According to r²SCAN, from the Fermi surface, orthorhombic nickel germanide [Pnma] has a mean plasma frequency of 5.17 eV.
According to r²SCAN+rVV10, from the Fermi surface, Sn4Zr5 [P6_3/mcm] has a mean plasma frequency of 2.81 eV.